Computed values

SnAcO (No. 129) / r²SCAN / cell volume per atom 25.6 A^3/atom
WLu6O12 (No. 148) / r²SCAN / calculated band gap 3.05 eV
Ti2AlO5 (No. 63) / r²SCAN / volumetric mass density 3.88 g/cm³ / decomposition energy ΔEd (compound minus competing phases) 28 meV/atom / cohesive energy per atom 6.65 eV per atom
BaLaCuS3 (Pnma), (101) surface / r2SCAN+rVV10 / ionization potential (IP) 4.32 eV
Co3Mn5 (No. 123) / r²SCAN / net magnetic moment μ 0.51 μB/atom
Ba3Ge5 (Cmcm), (111) surface / LDA / surface energy γ 0.63 J/m²
D022 Ga3Nb, single tin impurity atom / r²SCAN / Sn solution enthalpy 0.93 eV / solution energy of Sn at the solubility limit 0.93 eV / misfit volume of Sn 7.6 Å^3 / E_bind(Sn–vac) 0.48 eV
CaGeO3 wollastonite (P-1), Co on Ge's site / the study of a defect (r2SCAN, against HSE06's band edges) / ΔEf of the defect at midgap under optimal growth conditions for its formation 1.30 eV
GaHgSbTe (No. 31) / r2SCAN+rVV10 / net magnetic moment μ 0.00 μB/atom
B2 RhSc / r²SCAN / RMS Fermi velocity vF,rms 6.99 10⁵ m/s / ωp,a 4.55 eV / plasma frequency along the b axis 4.55 eV / c-axis plasma frequency 4.55 eV
CuC3H6S3I (No. 2) / r2SCAN+rVV10 / net magnetic moment μ 0.00 μB/atom
CdPt6Nb (No. 123) / r²SCAN / net magnetic moment μ 0.00 μB/atom
Nb15IrN16 (No. 42), spin-unpolarized / r²SCAN / cell volume per atom 10.8 A^3/atom
Y2La2O (No. 123) / r²SCAN / volumetric mass density 5.97 g/cm³ / decomposition energy ΔEd (compound minus competing phases) 139 meV/atom / cohesive energy per atom 4.94 eV per atom / DOS(EF) 1.16 per eV per atom
stillwellite-type PrGeBO5 (No. 144) / the study of doping limits (r2SCAN, against HSE06's band edges) / n-type doping limit below the conduction band minimum 1.84 eV / p-type doping limit above the VBM 1.34 eV
Bi6Sr4O19 (No. 197) / r²SCAN / E_f -1.58 eV per atom